DFT results

Q: What does HSE03 give for monoclinic Na4SeS5 (space group Cm) (remark: doubtful: it includes the strain energy of another functional's geometry)?
A: The energy of mixing ΔE_mix (reference states: Na2S3 and Na2Se3, both in space group Cmc21) is 3.813 meV per atom.